Formula, Space group, Functional, Mean atomic volume [A^3/atom]
C8H11N3O6S, P-1, r2SCAN+rVV10, 9.5